Simulation summary

With OFR2, we obtain for Mo2SnN in R3m a volume per atom of 14.6 Å³ per atom.

Calculations on LaTi2Ni in P4/mmm with BEEF-vdW yield a computed bandgap of 0.00 eV.

With HLE16, we obtain for Te2SeSO8 in Cm (+3% biaxial strain in the (010) plane, other dimensions held) an average ε_∞ of 3.927 and an isotropically averaged refractive index n(λ → ∞) of 1.982.

With DFT-PBEsol, we obtain for SrCaSc2N2O2 in Pm a volume per atom of 16.3 Å³ per atom.